DFT results

Fe₃TlK₂O₆ [C2] / r2SCAN meta-GGA / ρ_calc: 4.72 g/cm^3 / cohesive energy: 4.49 eV/atom
GdCa₂NaTe₄ [I4/mmm] / r2SCAN meta-GGA / heat of formation: -1.7 eV/atom